vdW-DF2 run on LaPdBi (space group F-43m) finished: single-crystal elastic constant C33 = 92.0 GPa, single-crystal elastic constant C44 = 21.6 GPa, single-crystal elastic constant C66 = 21.6 GPa